gas-phase dissociative ionization e⁻ + Ni(acac)2 → Ni(acac)⁺ + acac + 2 e⁻, acac: acetylacetonato by ωB97M-V//ωB97X-D3(BJ) (remark: not checked against measurements; a ground state's spin is unsure; spin-contaminated) => thermochemical threshold energy at 0 K 10.98 eV
Pt in place of one Ru atom in the top plane of the Ru(0001) surface by rev-vdW-DF2 => height of Pt above the clean surface's top atoms 0.13 Å, displacement of Pt from the lattice site 0.13 Å, distance from Pt to the nearest Ru 2.70 Å, Bader charge of Pt -0.52 e, largest displacement of a host atom 0.03 Å
gas-phase reaction BH2(nPr) → BH3 + propene by CCSD(T)//ωB97M-V (remark: the same calculation in ωB97M-V missed its lab check; the saddle lies below the separated products) => activation enthalpy at 298 K (one step) 80.9 kJ/mol
amorphous SiO₂ with an orthorhombic HfO₂(100) overlayer, O atom (bonded to 1 Si at 1.62 Å and 1 Hf at 2.02 Å with an angle of 164°; at the interface) in a stack by HSE06 ΔSCF (remark: atoms' shifts narrowly missed their lab check; one small model of the interface) => core-level O 1s binding-energy shift (relative to the mean line inside the orthorhombic HfO2) 0.34 eV
the gas-phase dissociation CoCl2(NHMe2) → CoCl(NHMe2) + Cl by PBE0-D3(BJ)//ωB97X-D3(BJ) (remark: not checked against measurements) => bond dissociation energy at 0 K 3.83 eV
amorphous InGaZnO₄ generated with a cooling rate of 270 K/ps, O atom (bonded to 1 In, 1 Ga and 1 Zn; to 1 In, 2 Ga and 1 Zn without the defect; 3.01 Å from the defect) at interstitial H (charge +1; as a hydroxyl; nearest metals Zn at 2.2 Å, Ga at 2.4 Å, Zn at 2.6 Å, Zn at 2.7 Å and In at 2.7 Å) by HSE06 on r2SCAN geometries (remark: such values missed their lab check; a learned potential made the glass) => quadrupole coupling C_Q of ¹⁷O 3.43 MHz
CH₂NCH₂* dissociation to CH₂NCH* + H* at the (111) surface of iridium by RPBE//rev-vdW-DF2 (remark: not checked against measurements) => reaction energy (each species adsorbed separately) -0.37 eV
gas-phase reaction WF6 + Si(OCH3)(OSiH3)3 → W(CH3O)F5 + SiF(OSiH3)3, second reactant: a molecular model of a methoxy group; surface modeled: silica by ωB97X-D3(BJ) => transition-state entropy at 298 K and 1 bar (relative to the separated reactants, singlet path) -221.5 J/(mol K), zero-point contribution to the transition-state enthalpy (relative to the separated reactants, singlet path) 8.9 kJ/mol
alpha-quartz SiO₂, point defect Be_{Si}, charge -2, C2 symmetry by RPBE at r2SCAN's lattice => mean distance from Be to 4 O neighbours (for the defect's Be) 1.638 Å
an isolated pair of neutral Be and Br atoms, lowest electronic state found, relative to the separate atoms by scalar-relativistic LDA (remark: not checked against measurements) => interaction energy (0.1 Å apart) 9745.9 eV, interaction energy (0.125 Å apart) 6751.6 eV, interaction energy (0.15 Å apart) 4879.5 eV, interaction energy (0.2 Å apart) 2785.8 eV, interaction energy (0.25 Å apart) 1752.4 eV, interaction energy (0.3 Å apart) 1191.0 eV
bare Mo(110), W atom (in Cl4W; bonded to 4 Cl, and to 3 Mo of the surface) of the adsorbed product of the step WCl5 → WCl4* + Cl*, coverage 0.89 per nm² by r2SCAN+rVV10 (remark: the product may have lower forms) => shortest bond length W-Cl 2.39 Å, longest bond length W-Cl 2.57 Å, shortest bond length W-Mo (to the surface) 2.46 Å, longest bond length W-Mo (to the surface) 3.16 Å, height above the adsorbate-free surface's top heavy atom 2.1 Å
AlCl* on Cu(111) by detailed balance with unit sticking on RPBE//rev-vdW-DF2 (remark: the same calculation in rev-vdW-DF2 missed its lab check on binding energies) => log10 of the desorption rate constant in s⁻¹ (200 °C) -2.6, log10 of the desorption rate constant in s⁻¹ (300 °C) 0.5, log10 of the desorption rate constant in s⁻¹ (400 °C) 2.7
S substituting for Ni at the metastable form of the coincidence interface of Si-terminated NiSi2(111) with N-terminated TiN(111), one solute atom per 0.88 nm², matched at 7:12 surface cells, rotated by 10.9°, TiN strained by -2.8% and -2.8% by RPBE (remark: the same calculation in r2SCAN missed its lab check; an idealized interface, with no sites tried inside the TiN; the clean interface may be only metastable; the fracture surfaces are metastable; the conductor would break within itself first) => Rice-Wang change in the work of separation per solute atom (negative if embrittling) (solute on the NiSi2 fracture surface) -1.90 eV
alpha-Al₂O₃, point defect Se_{O}, charge 0 by r2SCAN => Bader charge of Al (mean over 4 atoms 2.2 Å from the defect's centre) 2.47 e, Bader charge of O (mean over 2 atoms 2.7 Å from the defect's centre) -1.67 e, Bader charge of O (mean over 6 atoms 2.8 Å from the defect's centre) -1.67 e, Bader charge of O (mean over 2 atoms 2.9 Å from the defect's centre) -1.68 e, Bader charge of O (one atom 3.0 Å from the defect's centre) -1.68 e, Bader charge of O (mean over 2 atoms 3.9 Å from the defect's centre) -1.67 e
wurtzite-type GaN with zinc substituted on 4.17% and niobium on 2.08% of the cation sites, stress-free, one quasi-random Ga45Zn2NbN48 cell, uniform polarization reversal through the layered hexagonal structure by r2SCAN+rVV10 (remark: not checked against measurements) => switching barrier 442.1 meV per formula unit, energy of the reversed state relative to the start, with the dopants left in place 0.7 meV per formula unit, spontaneous polarization (half the charge switched along c) 133.1 μC/cm²
O-O dimer formed by self-trapped holes (peroxide, defect charge +2) in an amorphous oxide with cation ratio In:Ga:Zn = 5:1:6, on atoms within a few Å of an O site at the top of the valence band, originally bonded to Zn at 1.87 Å, Zn at 1.87 Å, Zn at 1.93 Å, Fermi level at the conduction band minimum, against the perfect film by HSE06 (remark: a learned potential made the glass; not checked against measurements, and a related check on crystals missed; one site in one model) => formation energy (charge +2) 2.85 eV